Compound & Symmetry & Case & Theory & Remark & Result \\
\hline
PdFe5Pt & Cm & - & SevenNet-0 (machine-learned potential) & - & elastic Debye temperature 322.6 K \\
cubic intermetallic TaCo₂Al & Fm-3m, cubic & Au at the Co position (Au(Co)), site fraction 1/16 & DFT (LDA) & doubtful: it includes the strain energy of another functional's geometry & substitution energy 1.8 eV \\